DFT results

According to PBEsol, Ag2SiO3 (space group P212121) (+1.5% biaxial strain in the (001) plane, other dimensions held) has a me* of 0.59 m0.
At the PBEsol level, beta-MoB (space group Cmcm) (+1% biaxial strain in the (100) plane) shows an electronic density of states near the Fermi level (within about 0.2 eV) of 0.458 states/eV per atom, a Fermi velocity averaged over the Fermi surface of 5.722 10⁵ m/s, a strain-induced change in total energy of 3.858 meV/atom and an average in-plane stress (σxx + σyy)/2 (tensile > 0) of 6.006 GPa.
At the CAM-B3LYP level, C1 S2 (space group Cmce) (-0.8% biaxial strain in the (001) plane) shows a theoretical energy band gap of 7.1 eV.
At the r2SCAN+D3(BJ) level, Sb1 Si1 Te2 Ti2 (space group P-4m2) shows a V/N of 20 Å³ per atom.
At the PBEsol level, calcium lanthanum cobalt germanide (CaLaCo4Ge4) (space group P4/mmm) shows a lowest zone-center optical phonon frequency (negative if imaginary) of 90.65 1/cm.
At the r²SCAN level, lanthanum oxide (LaO2) (space group C2/m) shows a V/N of 15 Å³ per atom.
According to PBEsol, Nb4W5 intermetallic (space group C2/m) has a V/N of 16 Å³ per atom.
At the SevenNet-l3i5 (machine-learned potential) level, S3 Se1 Sn5 Te1 (space group R3m) (remark: without LO-TO splitting) shows a highest-frequency Γ mode without LO–TO splitting of 224 1/cm.
At the TASK level, hexagonal SrNiO3 shows a me* of 1.55 m0.
At the rVV10 level, As1 Si1 (space group R3m) (on the lattice of SiP) shows an arithmetic mean of the Voigt and Reuss shear moduli of 33.88 GPa, a Hill-averaged Young's modulus of 86.73 GPa, an elastic stiffness c11 of 183.0 GPa, an elastic stiffness c12 of 52.06 GPa and an elastic stiffness c13 of 28.10 GPa.
According to LDA, ZrIrAl intermetallic (space group P-62m) (on the lattice of ZrIrSn) has an electronic density of states near the Fermi level (within about 0.2 eV) of 0.657 states/eV per atom.
According to PBEsol, barium magnesium rhodium oxide (Ba2MgRhO6) (space group Fm-3m) (remark: not the ground state) has a V/N of 13 Å³ per atom.